Computed values

formula & case & method & remark & result \\
\hline
unsupported 6-cation-layer (010) slab cleaved from ferroelectric o-Hf$_{0.5}$Zr$_{0.5}$O$_{2}$ (Pca21) & polar axis c, Hf and Zr in alternate planes, 2×1 cell, bare, doped with 1 Ge for Hf per 53 Å² cell, dopants in the second cation layer & r2SCAN on r2SCAN+rVV10 geometries & not checked against measurements & Ge dopant formation energy with rutile GeO$_{2}$ as source and monoclinic HfO$_{2}$ as sink -0.176 eV per Ge; dopant-induced shift in the vacuum-level step ΔE$_{vac}$ (dopant side minus far side) 0.16 eV \\
m-ZrO$_{2}$ (111) slab in vacuum (P21/c, 6 cation layers) & bare, 1 Ge_Zr per 49 Å² cell, dopants in the surface cation layer & one-shot HSE06 on r2SCAN+rVV10 orbitals and geometries & not checked against measurements; includes a lasting rearrangement of the host & Ge dopant formation energy with rutile GeO$_{2}$ as source and monoclinic ZrO$_{2}$ as sink 0.197 eV per Ge \\